First-principles data

crystal & case & theory & remark & potential energy relative to the slab at rest and the projectile at infinity [eV] \\
\hline
Cl-passivated 2×1 Si(100) surface with each dimer atom capped by a single Cl & one impact of a neutral 50 eV Xe atom, incident along the normal, aimed at a point 0.1 Å from the highest Si atom, on a line that passes 0.75 Å from Cl 1.9 Å above the top and 0.10 Å from Si at the top, slab at 0 K, at the moment of the greatest force on the projectile & HSE06 on r²SCAN geometries & not checked against measurements; one trajectory, not a mean & 11.47 \\